First-principles data

1. missing O atom with 2 H atoms added, near the boundary of amorphous Al₂O₃ on amorphous InGaZn₄O₇, 1.9 Å into the amorphous Al2O3 from interface 1: r2SCAN (remark: one site in one model; one charge is only metastable; the passivant doesn't stay bonded at the defect; its depth differs with its charge; the same calculation in HSE06 missed its lab check) (+4/+2) charge transition level above the VBM of amorphous InGaZn₄O₇ 1.49 eV
2. O-deficient site (V_O) with added N close to the a-HfO₂/a-InGaZn₄O₇ interface, 6.7 Å into the amorphous InGaZn4O7 from interface 1: HSE06 (remark: one site in one model; includes a wider rearrangement of the stack; this method missed its lab check) (+3/+2) charge transition level above the VBM of amorphous InGaZn₄O₇ 1.24 eV